O vacancy decorated with 2 H atoms near the amorphous Al2O3/amorphous InGaZnO4 interface (2.0 Å into the amorphous Al2O3 from interface 1) was studied in HSE06 (remark: one site in one model; a lower structure may be missing; the passivant doesn't stay bonded at the defect; includes a wider rearrangement of the stack; an unsure charge correction; its depth differs with its charge; not checked against measurements), where its binding energy (positive if bound) relative to 2 separate atoms of interstitial H 5.2 Å into the amorphous Al2O3 (Fermi level at the VBM of amorphous InGaZnO4) equals -0.01 eV, its binding energy (positive if bound) relative to 2 separate atoms of interstitial H 5.2 Å into the amorphous Al2O3 (Fermi level at mid-gap of amorphous InGaZnO4) equals -0.01 eV and its binding energy (positive if bound) relative to 2 separate atoms of interstitial H 5.2 Å into the amorphous Al2O3 (Fermi level at the CBM of amorphous InGaZnO4) equals -0.01 eV.